ZrCl2 in C2/m was studied in r2SCAN+D4, where its ΔE_f equals -1.98 eV per atom. When ZrCl2 (phase not stated) is measured, the formation enthalpy is -502 kJ/mol (298.15 K).